DFT results

Calculations on a vacancy–H defect pair (V_N–H_i) in β-trisilicon tetranitride [P63/m, No. 176] (charge +1, spin 1/2, on the N site with 3 Si at a mean 1.73 Å, about Cs symmetry, nucleus: Si with 3 N at 1.69 to 1.71 Å, 3.1 Å from the atom with the most spin) with DFT-HSE06 (remark: this charge is never the stable one; the isotropic part lacks core polarization) yield an isotropic ²⁹Si hyperfine coupling a of -215 MHz and an axial ²⁹Si hyperfine coupling b (A∥ = a + 2b) of -19.4 MHz.
Calculations on the ligand transfer F* + SiHCl(CH3)2 → Cl* + SiHF(CH3)2, which hands Cl to a top Zr atom (originally bonded to 6 F) on β-ZrF4(-111) slab (1.80 nm² slab cell) with transition-state theory on RPBE//r2SCAN+rVV10 (remark: r2SCAN+rVV10 missed its lab check on barriers; the barrier may be largely the molecule's release from another site) yield a log10 of the rate of crossing the barrier in s⁻¹ (from the gas at 1 Torr, per free site, 150 °C) of -14.2, a log10 of the rate of crossing the barrier in s⁻¹ (from the gas at 1 Torr, per free site, 250 °C) of -11.4 and a log10 of the rate of crossing the barrier in s⁻¹ (from the gas at 1 Torr, per free site, 350 °C) of -9.5.